First-principles data

crystal	space group	system	functional	remark	result
Au3Cu3Ga	P63/m, hexagonal	-	BLYP	-	density of states within about 0.4 eV of the Fermi level 0.279 states/eV per atom
ScZr2Al	P4/mmm, tetragonal	-	PBEsol	-	elastic constant C33 136.7 GPa; elastic constant C44 68.71 GPa; Poisson's ratio (Hill average) 0.268
YWO4	Cmmm	(010) surface, 10.3 Å film	r2SCAN	-	surface energy 0.73 J/m2
Ruddlesden-Popper Sr2TiO4	I4/mmm	P substituting for O (next to 2 Ti), 1 in 20	rev-vdW-DF2+U	-	net spin moment of the cell 1 μB; largest spin moment on one atom 0.219 μB
(11-20) CuCrS2 surface	R3m, rhombohedral	3.5 Å thick	r2SCAN	-	net magnetic moment 0.75 μB/atom
Sr3Al2As4	C2/c	-	r2SCAN	-	lattice constant a 13.55 Å; lattice constant b 10.47 Å; lattice constant c 6.847 Å
(11-20) HgGeSe surface	P3m1, trigonal	3.9 Å thick	HSE06	doubtful: this k-mesh is coarse for a metal	electron affinity 3.68 eV
(11-20) Co2NiAl3 surface	P3m1, trigonal	6.7 Å thick	HISS	doubtful	work function 4.14 eV
rock-salt HfN	-	Ni incorporated on the Hf sublattice, substituted fraction x = 1/16	PBEsol	-	density of states within about 0.4 eV of the Fermi level 0.287 states/eV per atom
InNH5OF4	P-1, triclinic	neutral F vacancy defect (site 4 of 4), 24-atom simulation cell	LDA	doubtful: the moment doesn't fit the electron count, so bands are partly filled on this k-mesh	net spin moment of the cell 0.710 μB; largest spin moment on one atom 0.077 μB
Ta2Co	I4/mcm, tetragonal	Ni incorporated on the Ta sublattice, substituted fraction x = 1/16	r2SCAN+rVV10	-	density of states within about 0.4 eV of the Fermi level 0.833 states/eV per atom
HfTi3Ge4	Pmmm	neutral Hf-on-Ti antisite (next to 8 Ge and 4 Ti), 32-atom cell, from the pure elements	r2SCAN	-	formation energy 0.05 eV